DFT-r2SCAN run on Hf8C5 in R-3m finished: shear modulus μ = 115 GPa, modulus of elasticity in tension = 284 GPa